Within PBEsol on HSE06 geometries, a lanthanum-on-zirconium substitution (LaZr) in zircon (ZrSiO4) (charge +1, spin 1, about C1 symmetry, nucleus: O with 1 Si at 1.60 Å, 1 Zr at 2.14 Å and 1 La at 2.44 Å, 2.43 Å from the atom with the most spin) (remark: the defect's images may have set the spin's place) is found to have a ¹⁷O isotropic hyperfine coupling constant of -1.48 MHz, an electron–nuclear dipolar coupling constant T for ¹⁷O (A∥ = A_iso + 2T) of -8.68 MHz, a ¹⁷O nuclear quadrupole coupling e²Qq/h of 3.34 MHz and an integrated spin magnetization in the atom's Voronoi volume of 0.110 electrons.

A gain peak (mostly the umbrella of CH3 bonded to Pt; the lower in wavenumber of 2 such) in the infrared difference spectrum (after less before, reacting groups only, field normal to the surface, 20 cm-1 line width) of the step Pt(MeCp)Me3 → C9H15Pt* + H* (Pt(MeCp)Me3 dissociates at a C-H bond of the ring's methyl) on Ru(0001) covered by a quarter monolayer of hcp-hollow O in a (2×2) structure (cell area 1.0 nm²) was studied in r2SCAN+rVV10 (remark: such values missed their lab check in r2SCAN+rVV10; the product may have lower forms), where its ν̃_harm equals 1234 cm-1.

Within ωB97X-D3(BJ), the product complex of the gas-phase abstraction Ni(tmeda)Cl2 + F → Ni(CH3N(CH3)CH2CHN(CH3)CH3)Cl2 + HF (doublet; tmeda: tetramethylethylenediamine) (remark: spin-contaminated) is found to have an entropy with respect to the infinitely separated reactants (298 K, 1 bar) of -96.5 J/(mol K), a Hirshfeld group charge Q of the atoms originating from the first reactant of 0.24 e and a net spin population (α − β) on the first reactant moiety of 1.00.

A free-standing 0.43 nm thick (10-11) film of tantalum silicide (TaSi2) (space group P6222, hexagonal) (11-atomic-layer slab with two Si-terminated surfaces, each cleaved 0.67 Å above the underlying Si layer) was studied in r²SCAN (remark: not checked against measurements; magnetic here, unlike the bulk, perhaps spuriously), where its energy ΔE above the bulk crystal at T = 0 K with diamond-phase Si as the reservoir for atoms in excess of stoichiometry equals 0.870 eV atom⁻¹ and its excess energy per unit nominal surface area at 0 K with diamond-structure silicon as the reference for surplus atoms equals 2.07 J/m².

a 2-atom Fe cluster on Ti(0001) (lowest form found, unreacted with the surface) was studied in r2SCAN+rVV10 (remark: this method missed its lab check; the slab's magnetism may be an artefact; its magnetic state differs between methods), where its energy gain per atom on clustering of isolated adatoms (positive if clustering is favorable) equals 0.21 eV, its ΔE for detaching one adatom to infinite separation on the surface equals 0.42 eV, its energy per atom relative to the bulk metal equals 0.76 eV and its Eb/n relative to isolated gas-phase atoms (positive = bound) equals 4.12 eV.

Within r2SCAN+rVV10//rev-vdW-DF2, the reaction Pt(Cp)* + H* → Pt* + CpH* on Pt(111) (remark: the same calculation in rev-vdW-DF2 missed its lab check; the saddle is only one stage's, and another may be higher; DFT didn't follow the whole path) is found to have an activation energy relative to the separately adsorbed reactants of 1.30 eV.

A manganese-on-germanium substitution (MnGe) in rutile GeO2 (M_tot = 3 μ_B at q = 0, M_tot = 4 μ_B at q = -1) was studied in DD-r2SCAN (remark: such values missed their lab check), where its vertical emission energy for recombination of a conduction band electron with the defect in charge state 0 equals 0.96 eV, its vertical optical transition energy for electron ionization at q = -1 equals 3.36 eV, its photon energy of vertical emission on hole capture at charge -1, if radiative equals 1.64 eV and its E_abs for hole photoemission to the valence band from q = 0 (vertical) equals 4.04 eV.

Rh(100): BH2OC(CH3)(CHC(CH3)(O))* -> BHOC(CH3)(CHC(CH3)(O))* + H* was studied in harmonic transition-state theory on r2SCAN+rVV10//rev-vdW-DF2 (remark: the same calculation in rev-vdW-DF2 missed its lab check on barriers; a bond is so stretched that an adsorbate may be little more than its pieces), where its log₁₀(k_−1/s⁻¹), reverse step, per site with θ = 1 for each reacting adsorbate, T = 300 °C equals 6.2.

An In atom (bonded to 4 O; 3.31 Å from the defect) at an O vacancy with one H 3.4 Å away (charge -1; as H on metal; the missing O was bonded to 3 In and 1 Ga; the metals nearest to the vacant site are In at 1.5 Å, In at 2.0 Å, Ga at 2.2 Å, In at 3.3 Å and Ga at 3.6 Å) in amorphous In-Ga mixed oxide with a molar In-to-Ga ratio of 1:1 was studied in r²SCAN (remark: not checked against measurements; a learned potential made the glass; metals trap two of the electrons, and in HSE06 such forms are almost never as stable as charge +1; without the cell's charged background, about 0.2 eV higher per unit of positive charge; with the core hole its sign may differ), where its In 1s binding energy shift in the initial-state approximation, relative to the In mean in the pristine film equals 0.53 eV and its initial-state ΔBE(In 1s) vs. the same atom without the defect equals 0.46 eV.

Within G0W0@ωB97X-D3(BJ)//ωB97X-D3(BJ), gaseous Cr(CO)5(OH2) (name: aquapentacarbonylchromium) (remark: not checked against measurements) is found to have an EB of occupied level 1 (numbered from the HOMO, degenerate levels grouped) of 7.4 eV, an EB of occupied level 2 (numbered from the HOMO, degenerate levels grouped) of 7.8 eV, an EB of occupied level 3 (numbered from the HOMO, degenerate levels grouped) of 13.7 eV, an EB of occupied level 4 (numbered from the HOMO, degenerate levels grouped) of 14.2 eV, an EB of occupied level 5 (numbered from the HOMO, degenerate levels grouped) of 14.3 eV and an EB of occupied level 6 (numbered from the HOMO, degenerate levels grouped) of 14.9 eV.

Ca on Y's site next to Zr on Y's site in cubic Y2O3 (space group Ia-3) (charge +1, spin 1/2, on the Y site with 6 O at a mean 2.28 Å and the Y site with 6 O at a mean 2.28 Å, about C1 symmetry, nucleus: Y with 6 O at 2.17 to 2.54 Å, 2.54 Å from the atom with the most spin) was studied in DD-PBE0 on HSE06 geometries, where its integrated spin magnetization in the atom's Voronoi volume equals -0.001 electrons.

An O atom (neighbours Ga at 1.86 Å (which has 4 O), Ga at 1.89 Å (4 O), Ga at 1.95 Å (3 O); 3.18 Å from the defect) at an O vacancy (charge 0; the missing O was bonded to 2 Ga and 1 Zn; nearest metals Zn at 1.6 Å, Ga at 1.7 Å, Ga at 2.4 Å, Ga at 3.1 Å and Ga at 3.2 Å) in amorphous Ga-Zn mixed oxide with a molar Ga-to-Zn ratio of 2:1 was studied in LAK on r2SCAN geometries (remark: such values missed their lab check; a learned potential made the glass), where its ¹⁷O quadrupolar coupling constant C_Q equals 4.76 MHz and its quadrupolar asymmetry equals 0.28.

The reaction CH3* + H* → CH4(g) (recombinative desorption) at facing atoms of two dimer rows (Si-CH3 and Ge-H) on otherwise H-covered Si(001)-2×1 (2.36 nm² cell) was studied in HSE06-D3(BJ)//r2SCAN+rVV10 (remark: its k-points omit Γ, so the gap may be too wide), where its calculated band gap of the thin slab before the reaction step (surface states included) equals 2.41 eV, its slab HOMO energy vs. vacuum before reaction equals -5.54 eV, its slab LUMO energy relative to vacuum before the reaction step equals -3.13 eV, its calculated thin-slab band gap including surface states at the transition state equals 1.46 eV, its calculated thin-slab band gap including surface states after the reaction and removal of any gaseous product equals 1.39 eV and its highest occupied level of the slab relative to the vacuum level after the reaction and removal of any gaseous product equals -5.30 eV.

Within TASK, extra O atom at an interstitial site near the amorphous HfO2/amorphous SiO2 interface (host a-HfO2, depth from interface 2: 3.4 Å, bonded neighbors: 2 O at q = +2, 4 Hf at q = -2) (remark: one site in one model; one charge is only metastable; the glass itself may hold the carrier; not converged with the cell's size; its depth differs with its charge; the same calculation in HSE06 missed its lab check) is found to have an ε(+2/0) − E_VBM, a-HfO2 of -0.09 eV.

the reaction Ir(hfac)(CO)2(g) + 9/2 H2(g) + 3/2 O2(g) → Ir(s) + CF3CHO(g) + CO2(g) + 3 CO(g) + CH4(g) + H2O(g) + 3 HF(g) (hfac: hexafluoroacetylacetonate) was studied in optB88-vdW//rev-vdW-DF2 (remark: this method missed its lab check, putting depositions too far uphill), where its reaction energy (electronic) equals -6.32 eV, its ΔrG at 200 °C, pi = 1 bar for every gas equals -8.63 eV, its ΔrG at 300 °C, pi = 1 bar for every gas equals -9.20 eV and its ΔrG at 400 °C, pi = 1 bar for every gas equals -9.75 eV.

Within PBEsol ΔSCF on r2SCAN geometries, a silicon-on-lanthanum substitution adjacent to a nitrogen-on-oxygen substitution (SiLa–NO) in hexagonal La2O3 (space group P-3m1, trigonal) (charge 0, on the O site with 4 La at 2.37 to 2.45 Å, atom: O with 1 Si at 1.68 Å and 3 La at 2.64 to 2.73 Å, 1.7 Å from the defect) (remark: such values missed their lab check) is found to have an O 1s XPS chemical shift vs. the equivalent site in the defect-free crystal of 0.70 eV and an O 1s core-level binding energy shift relative to the average over O sites in the perfect crystal of 0.83 eV.

Within harmonic transition-state theory on r2SCAN+rVV10//rev-vdW-DF2, CNH* → CN* + H*, Al/Cu-terminated η2-CuAl(001), axes b < c < a (remark: the same calculation in rev-vdW-DF2 missed its lab check on barriers) is found to have a decadic logarithm of the forward rate coefficient in s⁻¹ at 200 °C of 5.4, a decadic logarithm of the forward rate coefficient in s⁻¹ at 300 °C of 7.0, a decadic logarithm of the forward rate coefficient in s⁻¹ at 400 °C of 8.2 and a log₁₀(k_−1/s⁻¹), reverse step, per site with θ = 1 for each reacting adsorbate, T = 300 °C of -0.3.

Within r2SCAN molecular dynamics, one impact of a neutral 25 eV H atom on one-layer-thick 2D WSe2 (along the surface normal, projectile path 0.51 Å from Se at the top and 1.48 Å from W 1.7 Å down from the top, 0 K slab, depths from the highest atom of the host, negative above it) (remark: the pseudopotentials make the closest collision's repulsion too low; one trajectory, not a mean) is found to have a projectile depth after 15.5 fs of -2.97 Å.

Within r²SCAN, an O atom (bonded to 4 In; 3.55 Å from the defect) at an O vacancy (charge 0; the missing O was bonded to 3 In; nearest metals In at 2.1 Å, In at 2.2 Å, In at 2.8 Å, In at 3.6 Å and In at 3.6 Å) in a-In–Ga–Zn–O with cation ratio In:Ga:Zn = 10:1:1 (remark: such values missed their lab check; a learned potential made the glass; it may ionize in a larger cell; includes a lasting rearrangement of the glass; the sign means little, as η is near 1) is found to have a ¹⁷O quadrupolar coupling constant C_Q of -0.91 MHz and a quadrupolar asymmetry of 0.94.

interstitial Be in amorphous TiSi (optimized from starting points in the largest free-volume pockets, avg. over sites) was studied in r²SCAN (remark: this method missed its lab check; a learned potential made the glass; some hops end in hardly any well; single hops understate the barrier to diffusion), where its lowest single-hop migration barrier equals 0.99 eV and its E_sol(TS) of the lowest-barrier hop, ref. bulk Be equals 0.97 eV.

Within HSE, a phosphorus-on-nitrogen substitution adjacent to a lithium-on-gallium substitution (PN–LiGa) in wurtzite GaN (charge +1, spin 1/2, about C1 symmetry, nucleus: N with 1 Li at 1.88 Å and 3 Ga at 1.89 to 1.91 Å, 2.94 Å from the atom with the most spin, mean of 2 alike) (remark: this charge is never the stable one) is found to have a ¹⁴N principal hyperfine coupling constant (smallest in magnitude) of 8.55 MHz, a ¹⁴N principal hyperfine coupling constant (middle by magnitude) of 8.60 MHz, a ¹⁴N HFC tensor principal value of greatest magnitude of 21.0 MHz and a core contribution to A_iso(¹⁴N) of -3.98 MHz.

The etch step *GaF3 + HCl(g) → *GaF3-Cl + H (on 1 O), where Cl is shared with Ga (HCl splitting its H-Cl bond) on fluorinated β-Ga2O3(010) (2.9 nm⁻² terminal F, 8.7 nm⁻² bridging F) (1.37 nm² surface cell) was studied in r2SCAN+rVV10 (remark: the surface is metastable, as it has a lower form; charges from the smooth valence density), where its sum of the Bader charges of the atoms from the gas phase at the TS equals 0.00 e.

Within rev-vdW-DF2, an ordered monolayer of the phosphonic acid C18H39O3P (R-PO(OH)2 → RPO3H* + ½ H2, R = octadecyl) on clean Al(111) (areal density 3.63 nm⁻², 1-molecule supercell) (remark: this kind of calculation missed its lab check) is found to have a coating thickness t (highest atom of the surface before coating to highest atom of the monolayer, H ignored) of 17.5 Å.

The reaction Al(OCH3)* + 2 F* → Al vacancy + AlF2(OCH3)(g) at a top Al atom (originally bonded to 3 F and 3 O) on fluorinated α-Al2O3(0001), with 10.2 F per nm² (in a rebuilt form of the surface, 1.37 nm² cell) was studied in r2SCAN+rVV10 (remark: not checked against measurements; the surface has many rebuilt forms, and lower ones may exist), where its energy to desorb the etch product equals 5.79 eV.